Computed values

ScAl (Pm3̄m, no. 221), free-standing 3.1 nm thick (110) film, 13-layer slab at 300 K, current in the [11̄0] direction by RPBE on rescaled r2SCAN geometries (remark: not checked against measurements) -> ballistic conductance normalised to width 15.1 G₀/nm, ballistic Landauer conductance per cross-sectional area G/A 0.373 ×10¹⁵ S/m², ratio of ballistic conductance per cross-sectional area to that of the bulk 0.961, (σ/τ)/(σ/τ)_bulk at equal constant τ 0.792
the reaction Rh(C2H4)2(acac)* → Rh(C2H4)2* + acac* on Rh(211) precovered with 7.9 O per nm², 1.78 nm² cell, acac: acetylacetonate by rev-vdW-DF2 (remark: this method missed its lab check on clean surfaces' barriers; the surface itself rearranges; the barrier may be too high, as the path starts above the reactants' lowest state; the saddle has no imaginary mode on a rigid slab; the layer rearranges into a higher form than its reference, and a lower one may exist; DFT didn't follow the whole path) -> activation energy from the adsorbed reactant 1.49 eV
Si–Ge bond oxidation in SiF₃-Ge(SiH₃)₃ (SiGe model cluster) by aqueous HO₂⁻, 3 extra explicit H2O, [etchant] = 1 M, multistep oxidation pathway by ωB97M-V/SMD//B3LYP-D4 (remark: this method missed its lab check; no saddle was found, so a constrained structure stands in for it) -> Gibbs free energy of the first transition state (Si-O bond formation) relative to the separated reactants at 25 °C 18.1 kJ/mol
reaction Mo(CH2CHCH2)Cp(CO)2* → Mo(cyclo[CCHCHCHCH])(CH2CHCH2)(CO)2* + H* on Mo(321) precovered with 10.8 O per nm², cell cross-section 1.67 nm^2 by r2SCAN+rVV10//rev-vdW-DF2 (remark: the same calculation in rev-vdW-DF2 missed its lab check on clean surfaces' barriers; the barrier may be far too high, as the path may not begin at the reactant's lowest pose; any barrier to entering the layer is left out) -> transition-state energy referenced to the vapour-phase reactant -0.20 eV
cadmium sulphide (CdS) (P6₃mc, no. 186), wurtzite by r²SCAN -> unit cell dimension a 4.162 Å, unit cell dimension c 6.763 Å
clean Co(0001), ordered monolayer of the carboxylic acid C13H10O2 (R-COOH → RCOO* + ½ H2, R = biphenyl-4-yl) by r2SCAN+rVV10 on rev-vdW-DF2 geometries (remark: not checked against measurements; a small difference, which magnifies errors) -> grafting energy per additional molecule between grafting densities of 3.17 and 3.81 nm⁻² (negative = favourable) -2.5 eV, grafting energy per additional molecule between grafting densities of 3.81 and 4.76 nm⁻² (negative = favourable) -2.0 eV
a-InGaZnO (In:Ga:Zn = 1:3:6), O atom (bonded to 1 In and 3 Zn; 2.78 Å from the defect) at an O vacancy holding one H (charge +1; as H on metal; the missing O was bonded to 1 Ga and 3 Zn; nearest metals Ga at 1.8 Å, Zn at 2.0 Å, Zn at 2.3 Å, Zn at 2.8 Å and Ga at 3.4 Å) by HSE06 on r2SCAN geometries (remark: such values missed their lab check; a learned potential made the glass) -> C_Q(¹⁷O) 1.58 MHz
germanium telluride (GeTe) (R3m, no. 160), polar rhombohedral phase, resolved shear on (112̄0) in [1̄101], other stresses zero by r²SCAN (remark: the structure may change to another form before the highest stress) -> relative volume change at 5.7% shear strain 1.3 %, relative volume change at 6.1% shear strain 1.4 %, relative volume change at 7% shear strain 1.9 %, relative volume change at 8.8% shear strain 2.9 %, relative volume change at 10.5% shear strain 4.1 %, relative volume change at 11.3% shear strain 4.6 %
stepped 4H-SiC(0001) surface with bilayer steps, H-terminated except at the reaction site, reaction H(g) + CH3* → CH4(g) (abstraction by a radical) at a surface C atom at a step's edge, H adsorbed on a neighbouring C atom, 2.62 nm² slab cell by HSE06-D3(BJ)//r2SCAN+rVV10 (remark: r2SCAN+rVV10 missed its lab check on barriers) -> activation barrier from the adsorbed state 1.03 eV, E_TS − E(separated reactants) 1.03 eV, ΔE‡_rev (adsorbed products) 2.43 eV, overall kinetic barrier for reaction and desorption (largest cumulative climb between any state and a later one) 1.03 eV
elementary step N(CH₃)₃* → CH₃N(CH₂)CH₃* + H* on the Al/Cu-terminated θ-CuAl₂(101) surface by rev-vdW-DF2 (remark: this method missed its lab check) -> activation energy from the adsorbed reactant 1.56 eV, transition-state energy referenced to the vapour-phase reactant 0.52 eV
a-InGaZnO (In:Ga:Zn = 3:2:1), O atom (bonded to 2 In and 2 Ga at 1.88 to 2.34 Å), quenched, defect-free, sample ID 7 by HSE06 on r2SCAN geometries (remark: such values missed their lab check; a learned potential made the glass) -> C_Q(¹⁷O) 3.19 MHz
a single Bi adatom on Cu(110) by transition-state theory on r2SCAN+rVV10 (remark: this method missed its lab check on barriers) -> rate constant k_hop(25 °C) per path, second easiest direction 9e-12 s⁻¹, rate constant k_hop(100 °C) per path, second easiest direction 4.2e-07 s⁻¹, rate constant k_hop(250 °C) per path, second easiest direction 0.088 s⁻¹, rate constant k_hop(400 °C) per path, second easiest direction 78 s⁻¹
amorphous ternary oxide containing gallium and zinc in a mole ratio of 2 to 1, H atom (neighbours Ga at 1.59 Å (which has 3 O), Zn at 1.92 Å (4 O); nearest O at 2.52 and 2.72 Å) at an O vacancy holding two H (charge +2; as one H on metal and a hydroxyl; the missing O was bonded to 2 Ga and 1 Zn; nearest metals Ga at 1.7 Å, Zn at 2.0 Å, Ga at 2.5 Å, Zn at 2.9 Å and Ga at 3.1 Å) by HSE06 on r2SCAN geometries (remark: such values missed their lab check, which had only other elements; a learned potential made the glass; includes a lasting rearrangement of the glass) -> ²H quadrupole coupling C_Q (eQV_zz/h) 0.074 MHz, η_Q 0.28
otherwise H-covered Ge(110), band of the Ge-H stretch of GeH bonded to three Ge (3 modes per cell) at the reacting site after the step BH3(g) → BH2* + H* (at two bonded surface atoms (bare Ge and bare Ge)), 1.4 nm² cell by r2SCAN+rVV10 (remark: the product may have lower forms) -> ν̃_harm of the band's lowest-wavenumber component 2044 cm^-1, harmonic wave number of the uppermost mode in the band 2076 cm^-1
rutile TiO2 with 2 Zn for Ti and 4 Ta for Ti in 12 formula units, lowest arrangement found, stress-free, space group Cmmm, the ideal rutile cell's axes a ≤ b, single domain at 0 K and fixed strain by LDA (remark: the same calculation in r2SCAN+rVV10 missed its lab check; undoped rutile TiO2 comes out much too soft) -> average static dielectric constant 97.6, ε_s along a 108, static permittivity in the b direction 108, static dielectric constant along c 76.3
SiI2 adsorbed on Si-terminated HfSi(210) (axes b < c < a) by rev-vdW-DF2 -> smallest bond length between I of the adsorbate and Hf of the surface 2.95 Å, shortest adsorbate-surface Si-Si bond length 2.38 Å, smallest bond length between Si of the adsorbate and Hf of the surface 2.62 Å, d_max(I-Si) within the adsorbate 2.77 Å